DFT results

SevenNet-l3i5 (machine-learned potential) run on EuLaI4 (C2/c), tellurium substituting for iodine (Te_I) (site 2 of 2), 1 in 16 finished: substitution energy E_sub = -0.06 eV
HSE06 hybrid DFT run on TiMoAuAl (Pmmm), Nb substituting for Ti, 1 in 8 finished: average DOS within approximately ±0.4 eV of the Fermi level = 0.405 states/eV per atom
rev-vdW-DF2 run on CoNi7Si2Ge2 (Pm), gallium substituting for silicon (Ga_Si) (next to 10 Ni), 1 in 4 (remark: doubtful: it includes the strain energy of another functional's geometry) finished: substitution energy E_sub = 0.41 eV
DFT (PBEsol) run on IrRh2Co4 (C2/m) finished: E_f = 0.07 eV atom⁻¹
HSE12 run on NiCu2Sn4(0 0 1) surface (C2/m), 5.1 Å film (remark: doubtful) finished: workfunction = 4.41 eV
r2SCAN meta-GGA run on PdCo2RhO6 (R3) finished: unit cell dimension a = 5.025 Å, lattice parameter c = 13.67 Å, mass per unit volume = 7.052 g cm⁻³, ⟨dNN⟩ = 1.944 Å, mean bond length at the Co site for 6-fold coordination = 1.986 Å
HSE06 hybrid DFT run on Mg2Zn8Se2Te3S5 (Pm) finished: calculated energy gap = 2.16 eV
r2SCAN meta-GGA run on Zr3GeO8 (I-42m), P substituting for Ge, 1 in 4 finished: total spin magnetic moment of the cell = 1 μB, maximum local spin moment = 0.222 μB